DFT results

transition state 2 of the aqueous Si(NH2)2(OH)-NHSiH3 + HF reaction (Si-N cleavage, silicon nitride cluster model) (2 further explicit waters, etchant at 1 mol/L, associative path; at this point: H transfer) was studied in B3LYP-D4/C-PCM, where its Si-N distance (bond to the leaving group) equals 1.738 Å and its magnitude of the imaginary frequency equals 64 cm-1.

the third intermediate in the aqueous cleavage of the Si-N bond of Si(NH2)(OH)2-NH2 (a cluster model of silicon nitride) by HF with HCl (3 further explicit waters, etchant at 1 mol/L, its parts already together, associative path; at this point: adduct) was studied in B3LYP-D4/C-PCM, where its Si-N distance (bond to the leaving group) equals 1.931 Å, its Si-F distance (new bond) equals 1.641 Å and its angle between the new bond and the bond to the leaving group equals 88 degrees.

Within B3LYP-D4/C-PCM, the third transition state in the aqueous cleavage of the Si-N bond of SiF3-NHSi(NH2)3 (a cluster model of silicon nitride) by OH⁻ (3 further explicit waters, etchant at 1 mol/L, associative path; at this point: H transfer) is found to have a Si-N distance (bond to the leaving group) of 2.033 Å and a magnitude of the imaginary frequency of 654 cm-1.

the fourth intermediate in the aqueous cleavage of the Si-N bond of SiF2-NH in the ring SiF2NH(SiH2NH)2 (a cluster model of silicon nitride) by water (helped by H3PO4) (3 further explicit waters, etchant at 1 mol/L, associative path; at this point: adduct) was studied in B3LYP-D4/C-PCM, where its Si-N distance (bond to the leaving group) equals 1.960 Å.

the fourth transition state in the aqueous cleavage of the Si-N bond of Si(OSiH3)2(NH2)-NHSiH3 (a cluster model of silicon oxynitride) by H2F3⁻ (3 further explicit waters, etchant at 1 mol/L, associative path; at this point: Si-N breaks) was studied in B3LYP-D4/C-PCM, where its Si-N distance (bond to the leaving group) equals 2.877 Å and its magnitude of the imaginary frequency equals 81 cm-1.

the first transition state in the aqueous cleavage of the Si-N bond of Si(CH3)2(NH2)-NHSiH3 (a cluster model of SiCN) by HF with H3PO4 (3 further explicit waters, etchant at 1 mol/L, its parts already together, associative path; at this point: Si-F forms and H transfer) was studied in B3LYP-D4/C-PCM, where its Si-N distance (bond to the leaving group) equals 1.750 Å, its magnitude of the imaginary frequency equals 207 cm-1, its Si-F distance (forming bond) equals 2.394 Å and its angle between the forming bond and the bond to the leaving group equals 78 degrees.

the second transition state in the aqueous cleavage of the Si-N bond of SiF2-NH in the ring SiF2NH(SiH2NH) (a cluster model of silicon nitride) by F⁻ (3 further explicit waters, etchant at 1 mol/L, associative path; at this point: H transfer) was studied in B3LYP-D4/C-PCM, where its Si-N distance (bond to the leaving group) equals 1.740 Å and its magnitude of the imaginary frequency equals 450 cm-1.

the first intermediate in the aqueous cleavage of the Si-N bond of Si(OSiH3)2(NH2)-NHSiH3 (a cluster model of silicon oxynitride) by HO2⁻ (keeping its O-O bond) (3 further explicit waters, etchant at 1 mol/L, associative path; at this point: adduct) was studied in B3LYP-D4/C-PCM, where its Si-N distance (bond to the leaving group) equals 1.735 Å.

Within B3LYP-D4/C-PCM, the fourth intermediate in the aqueous cleavage of the Si-N bond of SiF3-NHSiF3 (a cluster model of silicon nitride) by HF2⁻ (3 further explicit waters, etchant at 1 mol/L, associative path; at this point: adduct) (remark: a structure keeps a stray imaginary mode) is found to have a Si-N distance (bond to the leaving group) of 2.055 Å, a Si-O distance (new bond) of 1.769 Å and an angle between the new bond and the bond to the leaving group of 88 degrees.

Within B3LYP-D4/C-PCM, the third intermediate in the aqueous cleavage of the Si-N bond of Si(OSiH3)(NH2)2-NHSiH3 (a cluster model of silicon oxynitride) by HF2⁻ with NH4⁺ (3 further explicit waters, etchant at 1 mol/L, its parts already together, associative path; at this point: adduct) is found to have a Si-N distance (bond to the leaving group) of 1.804 Å.

Int-1 in the H3O⁺-assisted cleavage by H3PO4 of the Si-N bond of Si(NH2)F2-N(SiH3)2, a cluster model of SiN, in aqueous solution (3 further explicit waters, etchant at 1 mol/L, its parts already together, associative path; at this point: adduct) was studied in B3LYP-D4/C-PCM, where its Si-N distance (bond to the leaving group) equals 1.720 Å, its Si-O distance (new bond) equals 1.798 Å and its angle between the new bond and the bond to the leaving group equals 92 degrees.

Within B3LYP-D4/C-PCM, the first reaction intermediate as water cleaves the Si-N bond of Si(NH2)2(OH)-NHSiH3 (a Si₃N₄ cluster model) in aqueous solution (2 further explicit waters, in pure water, associative path; at this point: adduct) is found to have a Si-N distance (bond to the leaving group) of 1.740 Å.

the fifth transition state in the aqueous cleavage of the Si-N bond of Si(NH2)2(OH)-N(SiH3)2 (a cluster model of silicon nitride) by HF with HCl (3 further explicit waters, etchant at 1 mol/L, its parts already together, associative path; at this point: H transfer) was studied in B3LYP-D4/C-PCM, where its Si-N distance (bond to the leaving group) equals 1.906 Å and its magnitude of the imaginary frequency equals 796 cm-1.

Within B3LYP-D4/C-PCM, transition state 3 of the SiF3-N(CH3)2 + OH⁻ reaction in water (Si–N scission pathway, cluster model of SiCN) (3 further explicit waters, etchant at 1 mol/L, associative path; at this point: 2 H transfers) is found to have a Si-N distance (bond to the leaving group) of 1.983 Å and a magnitude of the imaginary frequency of 866 cm-1.

the second transition state in the aqueous cleavage of the Si-N bond of Si(OSiH3)3-NHSiH3 (a cluster model of silicon oxynitride) by OH⁻ with N(CH3)4⁺ (3 further explicit waters, etchant at 1 mol/L, its parts already together, associative path; at this point: Si-N breaks and 2 H transfers) was studied in B3LYP-D4/C-PCM, where its Si-N distance (bond to the leaving group) equals 1.939 Å and its magnitude of the imaginary frequency equals 916 cm-1.

Within B3LYP-D4/C-PCM, the second intermediate in the aqueous cleavage of the Si-N bond of Si(CH3)2(NH2)-NHSiH3 (a cluster model of SiCN) by HF with HCl (3 further explicit waters, etchant at 1 mol/L, its parts already together, associative path; at this point: adduct) is found to have a Si-N distance (bond to the leaving group) of 1.988 Å, a Si-F distance (new bond) of 1.670 Å and an angle between the new bond and the bond to the leaving group of 85 degrees.